DFT results

compound	symmetry	case	theory	remark	result
tetragonal NbO₅W	I4mm	-	rSCAN	-	average DOS within approximately ±0.2 eV of the Fermi level 0.272 states/eV per atom
orthorhombic GeNbSiTi	Pmmm	-	GGA-PBE	-	mean atomic volume 16.0 A^3/atom
As₂Se₃	-	2D sheet, +0.8% biaxial strain in its plane	HSE06@PBE	-	calculated energy band gap 2.19 eV
cubic H₆Li₂MgZn	Fm3̄m	-	GGA-PBE	doubtful: it includes the strain energy of another functional's geometry	formation energy from the elements -0.03 eV/atom